the TS of H$_{3}$O⁺-assisted aqueous acid hydrolysis of the Ti–O bond in the Ti(OH)$_{2}$F–OTi(OH)$_{3}$ cluster model of TiO$_{2}$ (3 further explicit waters, etchant at 1 mol/L, hydrolysis; at this point: Ti-O breaks) was studied in ωB97M-V/SMD//B3LYP-D4, where its Ti-O WBO (bond to leaving group) equals 0.03.